According to PBEsol, SrCaNBr (P-3m1, no. 164) has a ΔEf of -1.47 eV per atom. At the r2SCAN level, Rb2SrOsO6 (Fm-3m, no. 225) shows a ΔEf of -1.82 eV per atom. According to BEEF-vdW, Ag4Cu (I4/mmm, no. 139) has a ΔEf of 0.04 eV per atom. According to r2SCAN, Cs2BaCa2Se4 (C2/m, no. 12) has a ΔEf of -1.88 eV per atom. At the AM05 level, Cd2Mg3STe4 (R3m, no. 160) shows a ΔEf of -0.65 eV per atom. According to LDA, Sc2Br4ICl (Cm, no. 8) (remark: doubtful: it includes the strain energy of another functional's geometry) has a ΔEf of -2.03 eV per atom. At the MS-PBEl level, Ni6AlSi (P4/mmm) shows a ΔEf of -0.47 eV per atom. At the PET-OMat-S (machine-learned potential) level, ordered BaGe1.5Sn0.5 (Pmm2, no. 25) shows a ΔEf of -0.51 eV per atom.